First-principles data

r²SCAN predicts that La₃Ge₂Si (Pnma) has a V/N of 26.6 Å3/atom.
r2SCAN+U predicts that garnet-type Na₃Sc₂V₃O₁₂ has a crystal density of 3.36 g/cm³ and a formation energy with respect to competing phases of -47 meV atom⁻¹.
r²SCAN predicts that the (310) surface of MgZn2O3 (Cmc21) has a surface energy of 1.24 J m-2.
r2SCAN+U predicts that ZnNi₉O₁₀ (P1̄) has a maximum atomic magnetic moment μ_max of 1.67 μ_B, a magnetisation μ_0M of 0.13 T and an energy of the lowest non-ferromagnetic order relative to the ferromagnetic state of -96 meV per magnetic atom.
r2SCAN+rVV10 gives HfTi₃N₂ (Amm2) a V/N of 13.0 Å3/atom.
r²SCAN predicts that Co3Al2Ge4 (P-3m1) has an E_form of -0.11 eV atom⁻¹.
r²SCAN gives a (103) slab of CuGaSi₂As₄ (I4̄2m) a surface energy of 0.81 J m-2.
r²SCAN predicts that a (213̄1) slab of α-zinc silicate has a surface energy of 1.08 J m-2.